At the PBE level, ordered FeSn0.25Si0.75 (R3, No. 146) (-0.5% uniaxial deformation along [0001]) shows a length of lattice vector a of 6.489 angstrom, a c lattice constant of 8.215 angstrom, a volumetric mass density of 7.090 g/cm³, an average distance from each atom to its closest neighbor of 2.344 angstrom, a shortest Sn–neighbor distance in the first coordination shell of 2.512 angstrom and a maximum first-shell bond length around tin of 2.901 angstrom. At the PET-OMat-S (machine-learned potential) level, intermetallic PtAgCu2 (Pmm2, No. 25) shows a modulus of rigidity (Hill average) of 44.17 GPa, a VRH Young's modulus of 119.9 GPa, a νH of 0.357, a longitudinal sound speed in the polycrystalline material of 4.022 km s⁻¹, a vt (polycrystal) of 1.894 km s⁻¹ and a θD^el of 260.3 K.